Simulation summary

Within r²SCAN with HSE06's shift, Si0.76Zr0.24O0.348N1.101 glass (remark: a learned potential made the glass) is found to have a calculated Tauc gap of 3.480 eV and a refractive index at a wavelength of 633 nm of 2.175.